DFT results

GeSb2SeTe3, isolated sheet, biaxially strained in plane by +1%
functional: HSE06@PBE
calculated band gap Eg: 0.4 eV

Cs2AgScCl6 in P4/mmm, +1.5% biaxial strain in the (001) plane
functional: r²SCAN
calculated band gap Eg: 0.0 eV

orthorhombic CoNi3Si8 in Pmmm, (001) in-plane biaxial strain of -0.75%
functional: GGA-PBEsol
calculated band gap Eg: 0.0 eV

rhombohedral PbHgSeTe in R3m, under 0.5 GPa pressure
functional: DFT-LDA
calculated band gap Eg: 0.0 eV

SnSi3 in P-4m2, -3% biaxial strain in the (001) plane
functional: PBE0
calculated band gap Eg: 1.2 eV

monoclinic TiInN2 in C2/m, under uniaxial strain of +0.5% in the [010] direction
functional: GGA-PBEsol
calculated band gap Eg: 0.0 eV

orthorhombic Al3P2As in Imm2, under uniaxial strain of -1% in the [001] direction
functional: r²SCAN
calculated band gap Eg: 1.8 eV

hexagonal ScMg2Se3F in P-6m2
functional: GW (G₀W₀@PBE)
calculated band gap Eg: 3.2 eV

monoclinic Zr3TiO6Se2 in Pm
functional: GW (G₀W₀@PBE)
calculated band gap Eg: 2.5 eV

KFeTe2 in C2/c, +1.5% biaxial strain in the (010) plane
functional: GGA-PBEsol
calculated band gap Eg: 0.3 eV

rhombohedral Mn2SSe in R-3m
functional: GGA-PBE
calculated band gap Eg: 0.3 eV

Zn2SnSiO6 in R3
functional: PBE0@PBE
calculated band gap Eg: 5.0 eV